Calculated properties

formula & space group & system & experimental value & functional & remark & result \\
\hline
InScO3 & R32 & - & - & r2SCAN & without LO-TO splitting & top optical phonon 627 cm⁻¹ \\
Pb3CuZr5 & P63/mcm & biaxially strained by +0.5% in the (10-10) plane & - & PBE & - & lattice constant c 5.985 Å; density 9.459 g/cm³; mean distance to the nearest neighbour 2.870 Å; shortest distance from Pb to its first shell of neighbours 2.990 Å; longest distance from Pb to its first shell of neighbours 3.730 Å; strain normal to the (10-10) plane -0.315 % \\
TaNbC2 & P-6m2 & -2.4% biaxial strain in the (0001) plane & - & PET-OMat-S (machine-learned potential) & - & lowest optical phonon at the zone centre (negative if imaginary) 133.0 cm⁻¹ \\
Ni3Co2Si10 & Immm & - & - & SevenNet-l3i5 (machine-learned potential) & without LO-TO splitting & top optical phonon 418 cm⁻¹ \\
CuCaP & P63/mmc & ε_biax = +1% in the (0001) plane, all other strains zero & - & vdW-DF-cx & - & density of states within about 0.2 eV of the Fermi level 0.123 states/eV per atom \\
AlNb2C MAX phase & P63/mmc & biaxially strained by +1.5% in the (0001) plane & - & PBEsol & - & density of states within about 0.2 eV of the Fermi level 0.416 states/eV per atom \\
NiFe4 & Fmmm & biaxially strained by -1% in the (001) plane & - & EAM (force field) & - & energy relative to the unstrained cell 2.676 meV/atom; mean in-plane stress, positive in tension -3.771 GPa \\
rocksalt CaS & Fm-3m & shear strain of +6.75% between the [110] and [001] directions & unstrained CaS (Fm-3m): band gap = 4.4 eV & GW (G0W0@PBE) & - & calculated band gap 3.98 eV \\
Ti7C2N5 & C2/m & C2/m ordering, 48% unlike pairs & - & PBEsol & - & volume 9.5 Å³ per atom \\
TiTa2NbC4 & R3m & +2% biaxial strain in the (0001) plane & - & PET-MAD-S 1.6 (machine-learned potential) & - & volume 11.2 Å³ per atom \\
Pb3Sn3Si2 & P3m1 & - & - & PBE & - & energy of formation 0.27 eV per atom \\
Ti3SrBa2O9 & P3m1 & - & - & r2SCAN & - & mean electron mass 1.38 electron masses \\
ZrP2 & Pnma & uniaxial strain ∥ [010]: +1% & - & RPBE & - & density of states within about 0.4 eV of the Fermi level 0.172 states/eV per atom \\
Ni3Pt & C2/m & ε = +1% along [001], all other strain components zero & - & MEAM (force field) & - & energy relative to the unstrained cell 1.206 meV/atom; uniaxial stress, positive in tension 3.191 GPa \\
Sc2InGaAl2N6 & C2 & at 16 GPa & - & GLLB-SC & - & calculated smallest direct gap 3.942 eV \\
Ge3Si5 & Amm2 & biaxially strained by +3% in the (001) plane & - & CHGNet 0.3.0 (machine-learned potential) & - & lowest optical phonon at the zone centre (negative if imaginary) 52.07 cm⁻¹ \\